DFT results

C4H10N4Se2 in P21/c, #14; r2SCAN+D3(BJ); formation enthalpy -0.1 eV per atom
LaCdPS in R-3m, #166, under +3.6% shear between [0001] and [1-100]; GGA-PBEsol; harmonic mean of the directional hole effective masses 0.587 m0; strain energy 3.018 meV/atom; tangential stress 1.127 GPa
Li4TiS4 in I-42m, #121; HSE; theoretical direct gap E_g,dir 3.998 eV
Fe5PtPdNi3 in Amm2, #38; HSE (remark: doubtful: it includes the strain energy of another functional's geometry); formation enthalpy -0.3 eV per atom
BeZnSeTe in Pmm2, #25, (010) biaxial strain, ε = -3%; r²SCAN (remark: without LO-TO splitting); ω_max(Γ) 500 1/cm
BeHgPbSe4 in Ama2, #40; TM (remark: doubtful: it includes the strain energy of another functional's geometry); E − E(I-4 ordering) 33.17 meV/atom
tetragonal SrTiO3, (001) biaxial strain, ε = -1%; rigid-ion Morse (force field) (remark: doubtful); strain energy 1.990 meV/atom; ⟨σ_∥⟩ (tension positive) -2.683 GPa
CaAlCuS3 in Cmcm, #63; GGA-PBEsol; formation enthalpy -1.2 eV per atom